First-principles data

Ti4PtCu (space group Cmmm) / WC / near-Fermi-level density of states (DOS, window half-width ≈ 0.4 eV) 0.850 states/eV per atom
CaMgAgAuZn (space group C2221) / r2SCAN+D3(BJ)-ATM+SOC / near-Fermi-level density of states (DOS, window half-width ≈ 0.4 eV) 0.418 states/eV per atom / ΔH_mix relative to CaMgAu2Zn (I-4m2) and CaMgAg2Zn (I-4m2) -3.711 meV atom⁻¹